Calculated properties

Within r²SCAN, AcMgIO6 in P312 is found to have an O 2p orbital occupancy per atom of 5.0 and an oxygen 2p band centre (filled states only, valence band top at zero) of -1.90 eV.
Within r²SCAN, SrPdAg₃ in P2₁/m, no. 11 is found to have a Pd 4d orbital occupancy per atom of 9.6, a mean energy of the filled palladium 4d states measured from the Fermi level of -2.42 eV, an Ag 4d orbital occupancy per atom of 9.9 and a mean energy of the filled silver 4d states measured from the Fermi level of -4.73 eV.
Within r2SCAN+rVV10, Ba2NiRhBi4 in Amm2 is found to have a Ba 5p orbital occupancy per atom of 6.0, a mean energy of the filled barium 5p states measured from the Fermi level of -13.91 eV, a Ni 3d orbital occupancy per atom of 9.0, a mean energy of the filled nickel 3d states measured from the Fermi level of -1.58 eV, a Rh 4d orbital occupancy per atom of 8.6 and a mean energy of the filled rhodium 4d states measured from the Fermi level of -2.24 eV.
Within r2SCAN+rVV10, AgCuIn₂Se₄ in I4̄2m, no. 121 is found to have an Ag 4d orbital occupancy per atom of 9.8, a mean energy of the filled silver 4d states measured from the Fermi level of -3.65 eV, a Cu 3d orbital occupancy per atom of 9.8, a mean energy of the filled copper 3d states measured from the Fermi level of -1.71 eV, an In 5s orbital occupancy per atom of 1.0 and a mean energy of the filled indium 5s states measured from the Fermi level of -6.58 eV.